gaseous Cr(CO)5(NH3), name: amminepentacarbonylchromium by G0W0@ωB97X-D3(BJ)//ωB97X-D3(BJ) (remark: not checked against measurements) => IE of occupied level 13, numbered from the top with degenerate levels merged 18.5 eV, IE of occupied level 14, numbered from the top with degenerate levels merged 19.1 eV, IE of occupied level 15, numbered from the top with degenerate levels merged 29.3 eV, IE of occupied level 16, numbered from the top with degenerate levels merged 33.5 eV, IE of occupied level 17, numbered from the top with degenerate levels merged 34.3 eV
gaseous In(SH)2, name: bis(sulfanyl)indium by G0W0@ωB97X-D3(BJ)//ωB97X-D3(BJ) (remark: not checked against measurements) => IE of occupied level 13, numbered from the top with degenerate levels merged 25.0 eV
gaseous SiF3(NiPr2), name: (diisopropylamino)trifluorosilane by G0W0@ωB97X-D3(BJ)//ωB97X-D3(BJ) => IE of occupied level 13, numbered from the top with degenerate levels merged 16.2 eV, IE of occupied level 14, numbered from the top with degenerate levels merged 16.3 eV, IE of occupied level 15, numbered from the top with degenerate levels merged 16.7 eV, IE of occupied level 16, numbered from the top with degenerate levels merged 17.6 eV, IE of occupied level 17, numbered from the top with degenerate levels merged 17.6 eV, IE of occupied level 18, numbered from the top with degenerate levels merged 17.8 eV